DFT results

Q: What does a test of r2SCAN+U's magnetic order (no splitting calculated) give for TiV3O9 [Cc] (remark: not an altermagnet)?
A: The HSE06-calculated average altermagnetic (AM) splitting of opposite-spin bands is 0.000 eV.

Task: estimate the r2SCAN result for LaPt2 [Cmmm].
Answer: bulk modulus K 115 GPa

Task: estimate the r2SCAN result for Fe4Co [I4/mmm].
Answer: largest atom-resolved magnetic moment 2.90 Bohr magnetons, saturation magnetization 2.51 T, unsigned degree of spin polarisation at EF 39 % and E(lowest non-FM order) − E(FM) 151 meV per magnetic atom

Task: estimate the PBEsol+DMFT at 600 K with a fixed double counting, paramagnetic result for Ti5FeSb2 [I4/mcm].
Answer: calculated paramagnetic-phase band gap from dynamical mean-field theory 0.0 eV, m*/m_DFT from DMFT 1.40, DMFT electronic specific heat coefficient per formula unit 35.5 mJ/(mol K²), largest single-axis instantaneous local moment from dynamical mean-field theory 1.95 Bohr magnetons and largest screened local moment along one axis from paramagnetic DMFT 0.70 Bohr magnetons

Task: estimate the r2SCAN result for CuGa3P2Se2 [C2].
Answer: ΔEf -0.53 eV atom⁻¹

Task: estimate the r2SCAN result for η-carbide-type Ti4Cu2O (NSP calculation).
Answer: bulk modulus K 167 GPa

Task: estimate the r2SCAN result for MgTi3N [Pm-3m].
Answer: calculated bandgap 0.00 eV

Q: What does HSE06 give for Mg2HgZnS4 [I-42m]?
A: The calculated smallest direct gap is 2.83 eV.

Task: estimate the r2SCAN result for YPt2Zn4 [P4_2/mnm].
Answer: crystallographic density Dx 10.50 g/cc, energy relative to competing phases -12 meV/atom, crystal binding energy relative to isolated atoms 3.77 eV atom⁻¹ and N(EF) 0.33 per eV per atom

Task: estimate the r2SCAN+rVV10 result for a (11-1) slab of Rb3DyO3 [C2/m].
Answer: specific surface energy 0.37 J/m²

Q: What does the RPA on the bulk modulus (on r2SCAN's orbitals) give for NiRu3Ga4 [Pmmm]?
A: The B0 (RPA) is 198 GPa.

Q: What does AFQMC on cohesion (against r2SCAN+rVV10) give for Cs2TeS4 [C2/m]?
A: The AFQMC correction to the cohesive energy is -0.10 eV atom⁻¹.